Computed values

PBEsol predicts that a Ge dopant on an Al site (Ge_Al) (site 1 of 3) in InAlN2 [P3m1, No. 156] (1 of 9 replaced) has an a-axis lattice constant of 3.315 Å, a lattice parameter c of 16.44 Å, an avg. dopant–NN distance (4 neighbors) of 1.944 Å and a volumetric strain based on volume per atom of 0.994 %.